Formula	Space group	Method	Sound velocity, longitudinal [km/s]	Transverse sound velocity v$_t$ [km/s]	T$_{Debye}$ [K]	measured
chalcopyrite cadmium tin diarsenide	I$\bar{4}$2d	r²SCAN+D4	4.02	2.14	232	transverse speed of sound = 2.06 km/s, Debye temperature = 234 K (from lattice thermal conductivity and specific heat near 4 K)